Within HSE06 ΔSCF on r²SCAN+rVV10 geometries, an O atom (in HO2; bonded to O, and to Hf of the surface) of reacted H2O2 (split into HO2 (on Hf) and H (on O)) on bare m-HfO2(001) surface (coverage 0.95 per nm²) (remark: not checked against measurements; the surface is metastable, as it has a lower form; other products may be lower; less sure, as electrons probably drifted into a level that the hole pulls down) is found to have an O 1s binding energy shift relative to the O atom bonded to H and O in gas-phase H2O2 of -2.80 eV.